DFT results

Calculations on interstitial Ar in alpha-Ga2O3 (R-3c) with DD-RSH-CAM (remark: the guest may have taken a host atom's site) yield a shortest Ar–Ga bond length, q = +4 of 2.33 Å.

With RPBE on r2SCAN geometries, we obtain for vacancy-mediated migration of Ir in ZrN (No. 225) (substitutional on the N site, paired with V_N) (remark: not checked against measurements; activation energies built on it missed their lab check) an E<sub>m</sub> (3D) of 3.09 eV and a highest transition-state energy among the impurity hops, referenced to the ground-state impurity–vacancy complex of 2.44 eV.

Calculations on the reaction Si(CH3)2* → SiCH3* + CH3* on Pt(111) with harmonic transition-state theory on r2SCAN+rVV10//rev-vdW-DF2 (remark: the same calculation in rev-vdW-DF2 missed its lab check on barriers) yield a log10 of the forward rate constant in s⁻¹ at 200 °C of 9.0, a log10 of the forward rate constant in s⁻¹ at 300 °C of 9.5, a log10 of the forward rate constant in s⁻¹ at 400 °C of 9.9 and a log10 of the site-normalized backward rate constant in s⁻¹ at unit coverages, 300 °C of 4.2.

Calculations on an In atom (bonded to 5 O; 3.27 Å from the defect) at an O vacancy (charge 0; the missing O was bonded to 1 In and 3 Zn; nearest metals In at 1.7 Å, Zn at 1.8 Å, Zn at 2.1 Å, Zn at 2.5 Å and In at 3.3 Å) in amorphous In-Zn oxide (In:Zn = 1:3) with LAK on r2SCAN geometries (remark: such values missed their lab check, which had only other elements; a learned potential made the glass; it may ionize in a larger cell) yield an indium-115 quadrupolar coupling C_Q of 290 MHz.

Calculations on AlCpI2 adsorbed on Al-terminated NiAl(100) with rev-vdW-DF2 (remark: this method missed its lab check; an adsorbate's ring lies on the surface, and has nearly left its metal) yield an E<sub>ads</sub> (negative if bound) of -3.48 eV and a formation energy relative to Al(s), CH<sub>4</sub>(g), HI(g) and H<sub>2</sub>(g) of 0.40 eV.

Calculations on wurtzite-type GaN with dysprosium substituted on 4.17% of the cation sites (zero external stress, single Ga<sub>46</sub>Dy<sub>2</sub>N<sub>48</sub> SQS cell, concerted ferroelectric switching via layered hexagonal geometry) with HSE06 on r2SCAN+rVV10 geometries (remark: not checked against measurements) yield an energy barrier to polarisation reversal, ΔE<sub>b</sub> of 457.8 meV per formula unit.

Calculations on the gas-phase reaction Mo(CH<sub>3</sub>O)F<sub>5</sub> + CH<sub>3</sub>OH → Mo(CH<sub>3</sub>O)<sub>2</sub>F<sub>4</sub> + HF with transition-state theory with Eckart tunneling on ωB97M-V//ωB97X-D3(BJ) (remark: this method missed its lab check on rates) yield a log10 of the high-pressure-limit rate constant (cm³ molecule⁻¹ s⁻¹) at 100 °C of -21.3, a log10 of the high-pressure-limit rate constant (cm³ molecule⁻¹ s⁻¹) at 200 °C of -20.1, a log10 of the high-pressure-limit rate constant (cm³ molecule⁻¹ s⁻¹) at 300 °C of -19.3 and a log10 of the high-pressure-limit rate constant (cm³ molecule⁻¹ s⁻¹) at 400 °C of -18.7.

With DFT (r2SCAN), we obtain for an O atom (bonded to 4 In; 2.99 Å from the defect) at an O vacancy (charge +2; the missing O was bonded to 4 In; nearest metals In at 2.1 Å, In at 2.3 Å, In at 2.6 Å, In at 2.7 Å and In at 3.3 Å) in amorphous In2O3 (remark: such values missed their lab check; a learned potential made the glass) a nuclear quadrupole coupling constant C_Q of ¹⁷O of -2.60 MHz and a η<sub>Q</sub> of 0.31.